Simulation summary

HSE06-D3(BJ)//r²SCAN+rVV10 with a CCSD(T) cluster correction predicts that the etch step (*Si)GeH3 + H2O(g) → *SiH + GeH3(OH)(g) (H2O breaking the last Ge-Si back bond) on H-Si(111) surface with each top Si atom singly terminated (1.15 nm² cell) (remark: not checked against measurements) has an adsorption energy E_ads before reaction (negative = exothermic) of -0.10 eV, a reaction energy from separated reactants to separated products of 0.44 eV, a ΔE_rxn from isolated reactants to adsorbed products (before desorption) of 0.21 eV and a desorption energy of the gas-phase product of 0.24 eV.